Calculated properties

[rVV10] HfPbSe3Te (P3m1), +1.6% biaxial strain in the (0001) plane: lowest zone-center optical phonon frequency (negative if imaginary) = 16.20 cm-1
[DFT (PBEsol)] HgK2SiS4 (#121): cell volume per atom = 27.5 Å^3/atom
[DFT (PBEsol)] Ga2CoRu (#123), on the lattice of RuPtGa2: mean density of states in a window of roughly ±0.2 eV centred on E_F = 0.673 states/eV per atom, mean Fermi velocity ⟨v_F⟩ = 3.555 10⁵ m/s, DOS spin polarization near E_F = -39.66 %, highest spin moment of any atom = 0.415 μB, directionally averaged bare plasma frequency = 4.905 eV, Drude ħω_p (ab-plane component) = 4.956 eV
[LC-ωPBE] ordered AuBr0.5I0.5 (#101): calculated band gap E_g = 6.82 eV
[r2SCAN meta-GGA] NbScSr2O6 (#12): total (electronic + ionic) dielectric constant = 41.1
[DFT (PBEsol)] ScZn2SbO6 (R3), +1.2% uniaxial strain along [0001]: lowest zone-center optical phonon frequency (negative if imaginary) = 96.65 cm-1, one-third of the trace of the high-frequency dielectric tensor = 4.710, long-wavelength index of refraction (isotropic average) = 2.170, birefringence n_∥ − n_⊥ relative to the optic axis = -0.022
[r2SCAN meta-GGA] MoMgF6 (#148) (remark: doubtful: it relaxed to a cell whose proportions differ from the given one's by over 8%; without LO-TO splitting): highest optical phonon frequency at Γ = 651 cm-1
[DFT (PBEsol)] PdV8 (#139): bulk modulus B_0 = 205 GPa
[r²SCAN+D4] BiAuS2 (#166): formation enthalpy = -0.29 eV/atom
[DFT (PBEsol)] TiNiPt5 (P4/mmm) (remark: without LO-TO splitting): highest optical phonon frequency at Γ = 273 cm-1
[DFT (PBEsol)] Cs2Be2Br5Cl (Cm): total (electronic + ionic) dielectric constant = 5.7
[DFT (PBEsol)] wurtzite ZnS: lowest zone-center optical phonon frequency (negative if imaginary) = 68.76 cm-1